Simulation summary

| Formula | Symmetry | Method | Remark | Result |
|---|---|---|---|---|
| Zr8C4N3 | C2/m | r²SCAN+rVV10 | - | density 6.77 g/cm³; energy above competing phases 20 meV/atom; cohesive energy 7.64 eV/atom; states at Fermi level 0.24 per eV per atom |
| Tl6TeS2 | P31m | r²SCAN | - | electronic permittivity by r2SCAN 13.37 |
| Li<sub>3</sub>GaSiO<sub>5</sub> | #33 | DD-RSH-CAM with spin-orbit coupling | - | theoretical band gap 8.22 eV |
| Ni9SiSb2 | R-3m | r²SCAN, for the best-conducting or the mean polarisation | above a zero of ε1 at 3.09 eV that is too damped to count | energy of the lowest plasmon for the best-conducting or the mean polarisation 18.64 eV |